- hexagonal close-packed Al, uniaxial [0001] strain of +1.6%, laterally clamped: PBEsol mean density of states in a window of roughly ±0.2 eV centred on E_F 0.414 states/eV per atom, mean Fermi velocity ⟨v_F⟩ 15.18 10⁵ m/s, stress along the uniaxial loading direction (positive for tension) 1.800 GPa